{"formula": "niobium disilicide", "sg": "P6222", "case": "Nb-site Ta (TaNb), rich limits set by the pure elements or spontaneous vacancies, ignoring other compounds", "xc": "optB86b-vdW on r²SCAN geometries", "remark": "not checked against measurements", "Ta impurity formation energy in the Nb-rich limit, referenced to bulk Ta [eV]": 0.22, "Ta impurity formation energy in the Si-rich limit, referenced to bulk Ta [eV]": -1.37}
{"formula": "vanadium nitride", "sg": "P-6m2", "case": "vacancy-mediated Ca diffusion, on V's site, paired with a vacancy of V", "xc": "optB86b-vdW on r²SCAN geometries", "remark": "the same calculation in r2SCAN missed its lab check; a structure wasn't relaxed in its final electronic state", "Q at fixed vacancy concentration [eV]": 1.77}